{"formula": "SnGeSe4", "sg": "P2/m", "case": "isolated sheet, 2 layers", "xc": "LDA", "ionization energy [eV]": 5.78}